a Si vacancy near the interface of Al2O3 on Si(001), 8.6 Å into the Si from interface 2, the lower (001) face of Si against Al2O3, at a site bonded to 4 Si | TASK (remark: one site in one model; a nearby site is lower; a lower state of another sort isn't counted; not converged with the cell's size; a broken-symmetry spin state; the same calculation in HSE06 missed its lab check) | effective correlation energy U_eff at charge state -1: 0.26 eV
N on Si's site near the interface of pseudomorphic Si0.75Ge0.25 on Si(001), d = 7.2 Å into Si from interface 1, 4 bonded Si neighbours | TASK (remark: one site in one model; the same calculation in HSE06 missed its lab check) | effective correlation energy U_eff at charge state 0: 0.62 eV
interstitial In atom in the vicinity of the a-Al₂O₃/a-InGaZn₄O₇ interface, 1.6 Å inward from interface 2 in amorphous InGaZn₄O₇, bonded to 5 O at q = +3 and to 4 O + 1 Zn at q = +1 | HSE06 (remark: one site in one model; includes a wider rearrangement of the stack; the defect moves or rebonds away from this site; not converged with the cell's size; its depth differs with its charge; this method missed its lab check) | effective correlation energy U_eff at charge state +2: -0.65 eV
interstitial H near the interface of amorphous Al2O3 on β-Ga2O3(-201), 4.2 Å into the amorphous Al2O3 from interface 2, bonded to 1 O at charge +1, bonded to 2 Al at charge -1 | TASK (remark: one site in one model; its depth differs with its charge; the same calculation in HSE06 missed its lab check) | effective correlation energy U_eff at charge state 0: -3.42 eV
interstitial O atom in the vicinity of the a-HfO₂/a-In₂O₃ interface, d = 1.4 Å from interface 1 into a-In₂O₃, first shell: 2 In / 1 O (charge +2), 4 In (charge -2) | HSE06 (remark: one site in one model; not converged with the cell's size; this method missed its lab check) | effective correlation energy U_eff at charge state -1: -1.21 eV
interstitial C near the interface of nitrided SiO2 on 4H-SiC(11-20), 0.1 Å into the amorphous SiO2 from interface 2, bonded to 1 H + 1 N + 1 Si at charge +2, bonded to 1 O + 2 Si at charge -2 | TASK (remark: one site in one model; includes a wider rearrangement of the stack; its rebonding leaves an atom further out short of a bond; the defect moves or rebonds away from this site; not converged with the cell's size; the same calculation in HSE06 missed its lab check) | effective correlation energy U_eff at charge state -1: -0.50 eV
an Al vacancy near the interface of pseudomorphic Al0.25Ga0.75N on GaN(0001), 3.5 Å into the Al0.25Ga0.75N from interface 2, the N face, (000-1), of GaN against Al0.25Ga0.75N, at a site bonded to 4 N | TASK (remark: one site in one model; the defect moves or rebonds away from this site; a broken-symmetry spin state; the same calculation in HSE06 missed its lab check) | effective correlation energy U_eff at charge state +2: -0.92 eV | effective correlation energy U_eff at charge state +1: 0.33 eV
interstitial O near the interface of amorphous Al2O3 on monolayer MoS2, 5.5 Å into the amorphous Al2O3 from interface 1, bonded to 2 Al + 1 O at charge +1, bonded to 3 Al at charge -2 | r2SCAN+rVV10 (remark: one site in one model; its depth differs with its charge; the same calculation in HSE06 missed its lab check) | effective correlation energy U_eff at charge state 0: 0.91 eV
V_O near the HfO₂/GaN(0001) interface, interface 2 between GaN (N face, (0001̄)) and amorphous HfO₂, 3.5 Å into the HfO₂, 4 Hf nearest neighbours | HISS (remark: one site in one model; includes a wider rearrangement of the stack; a nearby site is lower; a lower state of another sort isn't counted; not converged with the cell's size; a lower structure may be missing; the same calculation in HSE06 missed its lab check) | effective correlation energy U_eff at charge state +1: -1.64 eV
substitutional nitrogen impurity (N_O) in amorphous InGaZnO₄ prepared by melt quenching at 270 K/ps, O site, pre-defect nearest-neighbor distances 1.87 Å (Ga), 1.92 Å (Ga), 2.18 Å (In), 2.22 Å (Zn) | HSE06 (remark: a learned potential made the glass; not checked against measurements, and a related check on crystals missed; a single hole may be bound too weakly; one site in one model; may include the glass's own relaxation; includes a lasting rearrangement of the glass) | effective two-electron correlation energy (U_eff): -0.41 eV
V_O near the HfO₂/GaAs(110) interface, 4.2 Å inside the amorphous HfO₂ layer from interface 1, the top (110) GaAs face, 4 Hf neighbours bonded | HSE06 (remark: one site in one model; includes a wider rearrangement of the stack; not converged with the cell's size; this method missed its lab check) | effective correlation energy U_eff at charge state 0: 1.30 eV
Si-site vacancy close to the interface of a HfO₂/SiO₂ bilayer on Si(001), in Si, 4.4 Å from interface 1 (upper Si(001) face in contact with SiO₂), site coordinated by 4 Si | TASK (remark: one site in one model; a nearby site is lower; a lower state of another sort isn't counted; a broken-symmetry spin state; the same calculation in HSE06 missed its lab check) | effective correlation energy U_eff at charge state 0: 0.59 eV
Si₂N₂O/Si(001) interface with a nearby nitrogen vacancy, 3-coordinated site (all Si) in amorphous Si₂N₂O, 0.4 Å away from interface 1 | TASK (remark: one site in one model; the same calculation in HSE06 missed its lab check) | effective correlation energy U_eff at charge state 0: -0.46 eV
H interstitial near the Si(111) interface with Si₃N₄, 0.6 Å from interface 1 in a-Si₃N₄, bonded to 1 N for q = +1 and to 1 Si for q = -1 | HSE06 (remark: one site in one model; its rebonding leaves an atom further out short of a bond; this method missed its lab check) | effective correlation energy U_eff at charge state 0: -1.00 eV
O vacancy in the interface region of SiO₂ on Si(001), model 3, 2-coordinated site (all Si) in amorphous SiO₂, 0.4 Å away from interface 1 | HISS (remark: one site in one model; the same calculation in HSE06 missed its lab check) | effective correlation energy U_eff at charge state +1: -2.74 eV
vacant O site near the interface of orthorhombic-phase Hf₀.₅Zr₀.₅O₂(100) on amorphous Al₂O₃, 0.1 Å into the orthorhombic Hf0.5Zr0.5O2 from interface 2, at a site bonded to 1 Al + 1 Hf + 1 Zr | HISS (remark: one site in one model; the same calculation in HSE06 missed its lab check) | effective correlation energy U_eff at charge state +1: -0.59 eV
interstitial H atom in the vicinity of the a-Al₂O₃/a-Si₃N₄ interface, 3.8 Å from interface 2 in a-Si₃N₄, bonded to 1 N for q = +1 and to 1 Si for q = -1 | HSE06 (remark: one site in one model; its rebonding leaves an atom further out short of a bond; the H stays a proton, with its electrons on the stack's own atoms; not converged with the cell's size; its depth differs with its charge; this method missed its lab check) | effective correlation energy U_eff at charge state 0: -2.47 eV
V_O near the interface of an amorphous Al₂O₃ layer on bixbyite In₂O₃(001), 3-coordinated site (all Al) in amorphous Al₂O₃, 4.0 Å away from interface 1 | TASK (remark: one site in one model; includes a wider rearrangement of the stack; not converged with the cell's size; a lower structure may be missing; the same calculation in HSE06 missed its lab check) | effective correlation energy U_eff at charge state +1: -0.89 eV
C replacing Si near the interface of a SiO₂ overlayer on Si₃N₄, 1.8 Å deep in the a-SiO₂ layer measured from interface 2, bonded to 1 N and 3 O | TASK (remark: one site in one model; includes a wider rearrangement of the stack; its depth differs with its charge; the same calculation in HSE06 missed its lab check) | effective correlation energy U_eff at charge state -1: -4.04 eV
interstitial O near the interface of amorphous La2O3 on amorphous SiO2, 3.2 Å into the amorphous La2O3 from interface 1, bonded to 4 La + 1 O at charge +2, bonded to 4 La at charge -2 | HISS (remark: one site in one model; includes a wider rearrangement of the stack; the defect moves or rebonds away from this site; not converged with the cell's size; its depth differs with its charge; the same calculation in HSE06 missed its lab check) | effective correlation energy U_eff at charge state 0: 1.02 eV | effective correlation energy U_eff at charge state -1: -1.17 eV
Mo vacancy (V_Mo) close to the interface between amorphous HfO₂ and the underlying monolayer MoS₂, 3.1 Å inside the 1L-MoS₂ from interface 2, site with 6 bonds to S | HISS (remark: one site in one model; the carrier is trapped on other atoms nearby; not converged with the cell's size; a broken-symmetry spin state; the same calculation in HSE06 missed its lab check) | effective correlation energy U_eff at charge state +2: 0.02 eV | effective correlation energy U_eff at charge state +1: 0.62 eV
C on Hf's site near the interface of monoclinic HfO2(001) on amorphous SiO2, 0.4 Å into monoclinic HfO₂ from interface 2, site bonded to 7 O | HSE06 (remark: one site in one model; includes a wider rearrangement of the stack; this method missed its lab check) | effective correlation energy U_eff at charge state 0: 4.46 eV
interstitial H near the SiO₂/Si₀.₅Ge₀.₅(001) interface, with the Si₀.₅Ge₀.₅ strained to Si, 1.1 Å from interface 2 in a-SiO₂, bonded to 1 O for q = +1 and to 1 Si for q = -1 | HISS (remark: one site in one model; its rebonding leaves an atom further out short of a bond; the same calculation in HSE06 missed its lab check) | effective correlation energy U_eff at charge state 0: 0.21 eV
HfO₂/Ge(001) interface with a nearby oxygen vacancy, 0.2 Å into the amorphous HfO2 from interface 2, the lower (001) face of Ge against HfO2, at a site bonded to 2 Ge + 1 Hf | TASK (remark: one site in one model; includes a wider rearrangement of the stack; the same calculation in HSE06 missed its lab check) | effective correlation energy U_eff at charge state -1: -1.02 eV